Calculated properties

formula  case  functional  remark  bond length averaged over the stretching bonds [Å]
α-cristobalite SiO2(101) with a single-silanol density of 4.9 nm⁻²  band of the symmetric Mo-Cl stretch of Cl bonded to Mo (one mode per cell) at the reacting site before the step O-MoCl4* + AlMe3 → O-MoMeCl3* + AlMe2Cl (earlier: MoCl5 binds at O-H and loses Cl as HCl), 1.6 nm² per periodic cell  PBEsol  -  2.244
OH/H-terminated Si(100)-(2×1) (one of each per dimer, all OH on the same side of the dimer row)  band of the symmetric Hf-Cl stretch of Cl bonded to Hf (mixed with the motion of the slab's own bonds; one mode per cell) at the reacting site after the step O-H* + O-HfCl3* → (O)2HfCl2* + HCl (earlier: HfCl4 binds at O-H and loses Cl as HCl), 1.2 nm² per periodic cell  rev-vdW-DF2  the product may have lower forms  2.342